[HSE06 hybrid DFT] CsRbSe2 (space group Pmc21): computed smallest direct gap = 2.28 eV, computed electronic band gap Eg with SOC included = 2.18 eV
[r2SCAN meta-GGA] ThGeTe (space group I4/mmm, No. 139): enthalpy of formation = -1.13 eV/atom